Within DFT-r2SCAN, a substitutional oxygen impurity at the nitrogen site (ON) (site 3 of 4) in hafnium titanium nitride (HfTi5N6) (P4/mmm, tetragonal) (1 in 24) is found to have a density of states within about 0.4 eV of the Fermi level of 0.405 states/eV per atom.
Antimony at a substitutional site (SbCo) in cobalt metal (Co) (Fm-3m, cubic) (1 in 27) was studied in DFT-HSE06 (remark: doubtful: it includes the strain energy of another functional's geometry), where its substitution energy equals 0.6 eV.